DFT results

MgAlSi₄ (P2/m) by PBE (remark: doubtful) → N(E) within ~0.4 eV of E_F 0.235 states/eV per atom, max. Γ phonon freq. (computed cell) 446.4 cm^-1
ordered Si₀.₅Ge₀.₅ (Fm3̄m) by AM05 → N(E) within ~0.4 eV of E_F 0.545 states/eV per atom
CoNi₂S₄ (Fddd), Bi_Co defect, on 1 of 4 sublattice sites by optB88-vdW → N(E) within ~0.4 eV of E_F 0.581 states/eV per atom
rhombohedral antimony, Bᵢ⁰ defect, 32-atom host supercell by r²SCAN → N(E) within ~0.4 eV of E_F 0.292 states/eV per atom
TiAlC2 (R-3m), neutral Al-on-Ti antisite, 28-atom cell by optB88-vdW → N(E) within ~0.4 eV of E_F 0.442 states/eV per atom
beta-lithium aluminide (Fd3̄m), In_Li defect, on 1 of 16 sublattice sites by LDA → N(E) within ~0.4 eV of E_F 0.221 states/eV per atom
CoNiSi₄ (R3̄m), Coᵢ⁰ defect, 24-atom host supercell by PBEsol → N(E) within ~0.4 eV of E_F 0.216 states/eV per atom
TaWS₃Te (P3m1), Sᵢ⁰ defect, 24-atom host supercell by r2SCAN+rVV10 → N(E) within ~0.4 eV of E_F 0.521 states/eV per atom